Calculated properties

Ta2HfSr3O9 (Cmmm) | PBEsol | formation energy: -3.14 eV/atom
TiWGa6 (C2/m), (010) surface, 5.7 Å film | r2SCAN | WF: 4.44 eV
LiH2OBr (Cmcm) | HSE06@PBE | calculated electronic band gap: 5.81 eV
Al2B3As4P (Cm) | PBEsol | E_mix (ref. Al2B3P5 and Al2B3As5, both Cm): 12.41 meV/atom